FeLi4O4Zn in #164, 2/2 SL
functional: PBEsol
magnetic moment per atom: 0.40 μ_B/atom